We ran DFT (r2SCAN) on Al substituting for Si at the (114)[1-10] symmetric tilt grain boundary in C11b MoSi2 (one solute atom per 0.81 nm²) (remark: not checked against measurements) and found that its solute segregation energy to the energetically preferred site from a substitutional site in bulk MoSi2 (negative if bound) is -0.03 eV.